r2SCAN with half a core hole gives an O atom (neighbours Ga at 1.93 Å (which has 4 O), In at 2.16 Å (5 O), In at 2.17 Å (6 O), In at 2.34 Å (6 O); 2.5 Å from the defect) at an O vacancy (charge 0; the missing O was bonded to 3 In and 1 Ga; nearest metals In at 1.8 Å, In at 2.0 Å, In at 2.2 Å, Ga at 2.4 Å and Ga at 3.3 Å) in amorphous InGaZnO4 (1 eV broadening, energy scale calibrated to ZnO's measured peak) (remark: such values missed their lab check; a learned potential made the glass) an onset of the O K-edge absorption (where the cross-section reaches 0.25 Mb) of 531.66 eV, a centroid of the O K-edge absorption (over 528 to 548 eV) of 538.64 eV, a peak energy of the O K-edge absorption (1st of 3 peaks) of 534.4 eV, a peak energy of the O K-edge absorption (2nd of 3 peaks) of 538.4 eV and a peak energy of the O K-edge absorption (3rd of 3 peaks) of 539.9 eV.
RPBE//rev-vdW-DF2 predicts that the surface reaction MoOCl4_ads → MoOCl3_ads + Cl_ads on Mo(110) with 5.3 × 10¹⁴ cm⁻² of preadsorbed O (in-plane cell area 1.12 nm²) (remark: the layer rearranges into a higher form than its reference, and a lower one may exist; the top lies below the separated reactants or products) has an energy of the transition state relative to the gas-phase reactant of -2.56 eV.